| compound | symmetry | method | rigidity modulus [GPa] | Young's modulus E [GPa] |
|---|---|---|---|---|
| Hf3BN2 | Immm | r²SCAN | 181 | 434 |
| orthorhombic perovskite sodium tantalate | Pnma, No. 62 | r²SCAN | 103 | 247 |